compound; space group; case; theory; remark; result
HfZrO4 (hafnium zirconium oxide); Pc, No. 7; Y replacing Zr neighboring F replacing O, polar orthorhombic phase, Hf and Zr in alternate (001) planes, charge -2, on the O site with 2 Zr at 2.04 to 2.16 Å and 1 Hf at 2.13 Å, atom: Zr with 6 O at 2.10 to 2.42 Å and 1 F at 2.32 Å, 2.3 Å from the defect; HSE06 ΔSCF on r2SCAN geometries; such values missed their lab check, which had only other elements; Zr 3d XPS chemical shift relative to the defect-free host -2.45 eV
monoclinic ZrO2; -; N replacing O neighboring La replacing Zr, charge 0, on the O site with 4 Zr at 2.15 to 2.27 Å, atom: Zr with 6 O at 2.02 to 2.35 Å and 1 N at 2.11 Å, 2.1 Å from the defect; PBEsol ΔSCF on r2SCAN geometries; such values missed their lab check, which had only other elements; Zr 3d XPS chemical shift relative to the defect-free host -0.34 eV
amorphous Hf0.5Zr0.5O2 on amorphous SiO2; -; "Zr atom (bonded to 5 O at 1.97 to 2.81 Å; 3.9 Å from the defect's centre; 2.3 Å into the amorphous Hf0.5Zr0.5O2 from the interface) at an O vacancy (charge -2; 5.6 Å into the amorphous Hf0.5Zr0.5O2 from the interface) in a stack"; PBEsol ΔSCF on HSE06 geometries; "atoms' shifts narrowly missed their lab check; one small model of the interface; includes a wider rearrangement of the stack"; "ΔBE(Zr 3d) vs. the interior mean of defect-free amorphous Hf0.5Zr0.5O2 -1.87 eV; ΔE_init(Zr 3d) relative to the mean binding energy inside defect-free a-Hf0.5Zr0.5O2 -1.24 eV; Zr 3d binding energy shift arising from final-state effects, relative to the average line inside the amorphous Hf0.5Zr0.5O2 in the absence of the defect -0.63 eV"
o-Hf0.5Zr0.5O2(100)/a-Al2O3 heterostructure; -; "Zr atom (bonded to 6 O at 2.12 to 2.29 Å; 2.1 Å from the defect's centre; 1.4 Å into the orthorhombic Hf0.5Zr0.5O2 from the interface) at an O vacancy (charge -1; spin moment 1 μB; at the interface) in a stack"; HSE06 ΔSCF; "atoms' shifts narrowly missed their lab check; one small model of the interface; the alloy is an ordered stand-in; the mean of any spin-split line"; Zr 3d core-level shift (CLS) referenced to the same atom in the defect-free cell -2.51 eV
non-crystalline ZrO2 layer over a non-crystalline Al2O3 underlayer; -; "Zr atom (bonded to 6 O at 2.04 to 2.16 Å; 2.4 Å from the defect's centre; 2.8 Å into the amorphous ZrO2 from the interface) at an O vacancy (charge +2; 1.9 Å into the amorphous ZrO2 from the interface) in a stack"; HSE06 ΔSCF; "atoms' shifts narrowly missed their lab check; one small model of the interface; includes a wider rearrangement of the stack; atoms move off their sites; the defect has rebonded away from its first site"; ΔBE(Zr 3d) vs. the interior mean of defect-free amorphous ZrO2 0.59 eV
ZrO2/SiO2 on Si(001); -; "Zr atom (bonded to 6 O at 2.01 to 2.15 Å; bonded to the added O; 3.7 Å into the amorphous ZrO2 from the SiO2/ZrO2 interface nearest the channel's lower face) at interstitial O (charge -2; 3.2 Å into the amorphous ZrO2 from the SiO2/ZrO2 interface nearest the channel's lower face) in a stack"; r2SCAN ΔSCF on HSE06 geometries; "atoms' shifts narrowly missed their lab check; one small model of the interface; includes a wider rearrangement of the stack; a final state kept from drawing electrons into an empty level"; ΔBE(Zr 3d) vs. the interior mean of defect-free amorphous ZrO2 -0.37 eV
ZrSiO4; I41/amd; Al on Si's site next to a vacancy of O, charge +1, atom: Zr with 7 O at 2.02 to 2.28 Å, 2.3 Å from the defect; r2SCAN ΔSCF; such values missed their lab check, which had only other elements; "Zr 3d XPS chemical shift relative to the defect-free host 0.50 eV; initial-state term of ΔEB(Zr 3d) (defective minus perfect crystal) 0.53 eV; core-hole screening component of the zirconium 3d XPS chemical shift vs. the defect-free crystal -0.03 eV"
hexagonal La2O3; P-3m1; N on O's site next to Zr on La's site, charge 0, on the O site with 4 La at 2.37 to 2.45 Å, atom: Zr with 1 N at 1.97 Å and 3 O at 2.05 Å, part of the defect; HSE06 ΔSCF on r2SCAN geometries; such values missed their lab check, which had only other elements; Zr 3d core-level shift with respect to Zr_La in the +1 charge state -0.94 eV
2H-AlN; -; Zr replacing Al neighboring Zr replacing Al, charge -2, atom: Zr with 5 N at 2.10 to 2.64 Å, part of the defect; r2SCAN ΔSCF; "such values missed their lab check, which had only other elements; less sure, as charge may have moved towards the hole"; "Zr 3d core-level shift with respect to Zr_Al in the +1 charge state -4.91 eV; core-hole screening contribution to the Zr 3d binding-energy shift with respect to substitutional Zr_Al with charge +1 -0.92 eV"